Computed values

Ba2HfO4 [I4/mmm, No. 139] by r2SCAN → mean atomic volume 16.7 A^3/atom
C15 Cr2Nb [Fd-3m, No. 227], vanadium at the Cr position, 1 of 16 replaced by MACE-MPA-0 (machine-learned potential) → energy of substitution -0.39 eV
NiTi martensite, (001) face, thickness t = 9.3 Å by HSE06 (remark: doubtful: it includes the strain energy of another functional's geometry) → surface energy γ 1.89 J/m^2
RhRu5 [P-6m2, No. 187], (11-20) face, thickness t = 8.1 Å by SOGGA → work function Φ 4.47 eV
PdScY [Pnma, No. 62] by PBEsol (remark: without LO-TO splitting) → ω_max(Γ) 229 1/cm
AgScSn [P63mc, No. 186], (10-10) face, thickness t = 7.9 Å by r2SCAN → average nearest-neighbor distance 2.833 Å, geometric slab thickness excluding atomic radii 6.758 Å, shortest interatomic distance d_min 2.756 Å
CdHg2Te6Zn3 [P31m, No. 157] by Stillinger-Weber (force field) → mean atomic volume 30.9 A^3/atom
HfNiSi3Ti [Amm2, No. 38] by MACE-MPA-0 (machine-learned potential) (remark: without LO-TO splitting) → ω_max(Γ) 317 1/cm
Co2Cu5 [I4/mmm, No. 139] by MEAM (force field) (remark: without LO-TO splitting) → ω_max(Γ) 231 1/cm
Al2BiLaO6 [Imm2, No. 44] by TASK → theoretical largest energy gap near the Fermi level 4.633 eV, theoretical ε(lowest unoccupied) − ε(highest occupied) 4.633 eV
Ag4Al3Cu [P2/m, No. 10], (110) face, thickness t = 7.4 Å by HSE06 → density of states within about 0.2 eV of the Fermi energy 0.285 states/eV per atom
Fe4Ni4Pt5 [I4/m, No. 87], (101) face, thickness t = 6.9 Å by PBEsol → density of states within about 0.2 eV of the Fermi energy 1.085 states/eV per atom, spin polarization P close to the Fermi level -62.33 %, largest atomic spin magnetic moment 3.099 Bohr magnetons
KLi2F3 [I4/mmm], (100) surface, 5.6 Å film by HSE06 → average nearest-neighbor distance 2.002 Å, geometric slab thickness excluding atomic radii 3.920 Å, shortest interatomic distance d_min 1.798 Å
AlCoRh2, (11-20)-oriented film, thickness of about 8 Å, with substitution of the outermost Al by Ni by HSE06 → density of states within about 0.2 eV of the Fermi energy 0.320 states/eV per atom, spin polarization P close to the Fermi level -15.08 %, largest atomic spin magnetic moment 2.154 Bohr magnetons
CCrMoN [P3m1, No. 156], (11-20) face, thickness t = 7.0 Å by HSE06 → density of states within about 0.2 eV of the Fermi energy 0.333 states/eV per atom
calcium triphosphide [C2/m, No. 12], (100) face, thickness t = 7.9 Å by mBEEF → ionisation energy 4.33 eV
Hf2WTiO8 [Cmm2] by PBEsol (remark: without LO-TO splitting) → ω_max(Γ) 741 1/cm
Ca3N2 [C2/m], (100) surface, 19.4 Å film by r2SCAN+rVV10 → conduction band minimum below the vacuum level 1.94 eV
CdGeK2Se4 [I-42m, No. 121], (001) face, thickness t = 13.6 Å by r2SCAN → conduction band minimum below the vacuum level 5.36 eV
TaNb4 [I4/m] by SevenNet-0 (machine-learned potential) → mean atomic volume 18.3 A^3/atom
AlCu5Hg2 [Fmmm, No. 69] by HISS → density of states within about 0.4 eV of the Fermi energy 0.196 states/eV per atom
LaAuIn3 [Fmm2] by r2SCAN → mean atomic volume 25.5 A^3/atom
Ba2Bi2In3, (100)-oriented film, with a thickness of about 12 Å, orientation given in the ordered crystal's own axes by PBEsol → theoretical band gap Eg 0.00 eV
Ca4In3 [R-3, No. 148], (10-10) face, thickness t = 8.3 Å by r2SCAN → work function Φ 3.18 eV
LuNaSe2 [R-3m, No. 166] by HSE12 → theoretical band gap Eg 3.05 eV
BiCaMg2P [P3m1, No. 156], (11-20) face, thickness t = 8.9 Å by HSE06 → surface energy γ 0.62 J/m^2
Ge3Ni5 [P63/mcm, No. 193], neutral Ni vacancy (8-fold site), Ni-rich environment, 32 atoms per supercell by LDA (remark: doubtful: it includes the strain energy of another functional's geometry) → E_form 0.70 eV
BaSrPt [P3m1], neutral Sr vacancy, 27-atom cell by r2SCAN+SOC → density of states within about 0.4 eV of the Fermi energy 0.503 states/eV per atom
Ag2Au6In [C2/m, No. 12], (010) face, thickness t = 6.3 Å by HSE06 → work function Φ 4.61 eV
Y3ZnAl2 [P4/mmm], neutral Al vacancy, 24-atom cell by PBEsol → density of states within about 0.4 eV of the Fermi energy 0.712 states/eV per atom
CoS4Ti2 [C2/m, No. 12], (010) face, thickness t = 6.6 Å by HSE06 → work function Φ 4.79 eV
Co3Hf2Sc2 [R-3m, No. 166], (10-11) face, thickness t = 11.2 Å by HSE06 → work function Φ 3.05 eV